DFT results

We ran r²SCAN on the (0001) face of Ba₂SrC₆F₅ (P3m1, trigonal) and found that its specific surface energy is 0.44 J m-2. We ran r²SCAN on the (710) face of Pt₅P₅HS₅Cl₂ (Cc, monoclinic) and found that its specific surface energy is 0.73 J m-2. When the (221) face of Ta₆PtAl (Pm3̄, cubic) is calculated with r²SCAN, the specific surface energy is 2.57 J m-2. When the (10-11) surface of hexagonal ZrO (P-62m) is calculated with r²SCAN, the specific surface energy is 1.68 J m-2. When the (112) face of Li₃Cd₂SiAs (P4̄m2, tetragonal) is calculated with r²SCAN, the specific surface energy is 0.63 J m-2. We ran r²SCAN+rVV10 on the (101̄1) face of Cu₂MgTe₂ (R3̄m, rhombohedral) and found that its specific surface energy is 0.47 J m-2. We ran r²SCAN on the (112̄0) face of ScZr₄Os₅ (R3̄m, rhombohedral) and found that its specific surface energy is 2.67 J m-2. We ran r²SCAN on the (101) face of HgSnAs₂ (I4̄2d, tetragonal) and found that its specific surface energy is 0.39 J m-2. We ran r²SCAN+rVV10 on the (102) face of Ba₂CdTe₄ (Pc, monoclinic) and found that its specific surface energy is 0.46 J m-2. When the (0001) face of ZnIn₂₂SnO₃₂ (R3m, rhombohedral) is calculated with r²SCAN+rVV10, the specific surface energy is 0.59 J m-2. When the (211) surface of Ti2GeO6 (Pbcn) is calculated with r²SCAN, the specific surface energy is 1.15 J m-2. When the (101̄2) face of SrNiH₃ (P6₃/mmc, hexagonal) (non-spin-polarized) is calculated with r²SCAN, the specific surface energy is 0.84 J m-2. We ran r²SCAN+rVV10 on the (211) face of Sr₂NbO₄ (I4/mmm, tetragonal) and found that its specific surface energy is 1.16 J m-2. When the (411) surface of Th3Sb4 (I-43d) is calculated with r²SCAN (remark: may be polar), the specific surface energy is 1.02 J m-2. When the (010) face of YbMgB₂₄C₄ (Imm2, orthorhombic) is calculated with r²SCAN (remark: may be polar), the specific surface energy is 2.52 J m-2. When the (011̄) face of Ga₁₁O₁₅N (P1, triclinic) is calculated with r²SCAN, the specific surface energy is 1.05 J m-2. When the (111̄) face of Ba₄ZnGaN₄ (C2/m, monoclinic) is calculated with r²SCAN+rVV10, the specific surface energy is 0.66 J m-2. We ran r²SCAN on the (001) face of Ac₂Si₂O₇ (P2₁/c, monoclinic) and found that its specific surface energy is 0.81 J m-2. When the (331) face of Li₃Pd (Fm3̄m, cubic) is calculated with r²SCAN, the specific surface energy is 0.71 J m-2. We ran r²SCAN on the (100) face of ordered Ba₁.₅Sr₀.₅ScTaO₆ (Pn3̄m, cubic) and found that its specific surface energy is 1.23 J m-2. We ran r²SCAN on the (11̄1) face of K₄ZnSeS₂ (P1̄, triclinic) and found that its specific surface energy is 0.26 J m-2. We ran r²SCAN+rVV10 on the (112̄8) face of ordered W₀.₅Mo₀.₅SeS (P6̄m2, hexagonal) and found that its specific surface energy is 1.10 J m-2. When the (110) face of Cu₁₃Al₂SnS₁₆ (I4̄2m, tetragonal) is calculated with r²SCAN, the specific surface energy is 0.57 J m-2. When the (0001) face of Bi₂Ge₃Te₆ (R3̄m, rhombohedral) is calculated with r²SCAN+rVV10, the specific surface energy is 0.16 J m-2. We ran r²SCAN+U on the (211) surface of ErZrRu2 (Fm-3m) and found that its specific surface energy is 2.25 J m-2. We ran r²SCAN on the (21̄1̄1) face of Sc₁₂C₅S₇ (P3̄1m, trigonal) and found that its specific surface energy is 1.41 J m-2. We ran r²SCAN on the (101̄1) face of CaLa₃Rh₈ (R3m, rhombohedral) and found that its specific surface energy is 1.60 J m-2. When the (111) face of Ca₇LuPd₈ (Pm3̄m, cubic) is calculated with r²SCAN, the specific surface energy is 0.93 J m-2. When the (112̄0) face of KGa₃Al₂SnP₆ (P3m1, trigonal) is calculated with r²SCAN, the specific surface energy is 0.90 J m-2. When the (101) face of α-molybdenum disilicide is calculated with r²SCAN, the specific surface energy is 2.34 J m-2. We ran r²SCAN on the (331) face of AcHO (F4̄3m, cubic) and found that its specific surface energy is 0.75 J m-2. We ran r²SCAN+rVV10 on the (101̄4) face of zinc phosphorus triselenide (R3̄, rhombohedral) and found that its specific surface energy is 0.28 J m-2.